Computed values

r²SCAN+SOC gives Al2Pd4TiHf in P-6m2 a V/N of 16.3 Å³/atom.

HSE06 hybrid DFT predicts that In3AlSbAs3 in Pm has a density of 5.232 g/cm³, an average nearest-neighbor distance ⟨dNN⟩ of 2.584 angstrom, a unit cell dimension a of 6.100 angstrom, a lattice constant b of 4.312 angstrom, a lattice constant c of 8.662 angstrom and a β angle of the conventional unit cell of 90.19 °.